| formula | symmetry | system | functional | remark | result | measured |
|---|---|---|---|---|---|---|
| Ca2Cu2PAs | P-6m2 | - | hybrid DFT (HSE06) | - | calculated lowest direct bandgap 1.406 eV; shear modulus (VRH average) 50.56 GPa; aggregate Young's modulus Y (VRH) 122.5 GPa; c11 178.0 GPa; c12 47.33 GPa; c13 30.52 GPa | - |
| Mg3Zn3SiO8 | C2/m | - | optB88-vdW | - | calculated lowest direct bandgap 2.415 eV | - |
| Sr-Mg-Bi compound SrMg2Bi2 | I4/mmm | +2% (001) biaxial strain | GW (G₀W₀@r²SCAN) | doubtful: the step to a band edge, which was taken from another method's bands, may not hold here | calculated lowest direct bandgap 0.524 eV | - |
| ZnWO4 | P2/c | - | hybrid DFT (HSE06) | - | calculated lowest direct bandgap 4.555 eV | - |
| cadmium sulfide (CdS) | R3m | - | DD-RSH-CAM | - | calculated lowest direct bandgap 2.689 eV | CdS (P63mc): band gap 2.4 eV (295 K) |
| GeSiO4 | I41md | +1% uniaxial strain along [110] | GW (G₀W₀@r²SCAN) | - | calculated lowest direct bandgap 6.054 eV | - |
| Cu3TaS3Te | R3m | shear strain of +1.12% between the [0001] and [1-100] directions | GW (G₀W₀@HSE06) | - | calculated lowest direct bandgap 3.315 eV | - |
| rubidium palladium fluoride (Rb2PdF6) | P-3m1 | P = 5 GPa | TPSSh | - | calculated lowest direct bandgap 3.663 eV | - |